Computed values

Formula, Symmetry, Case, Functional, Energy gap E_g from HSE06 with a mixing parameter of 10% [eV]
NaV4O8, Cm, share: 10, HSE06 with 10% exact exchange, 0.35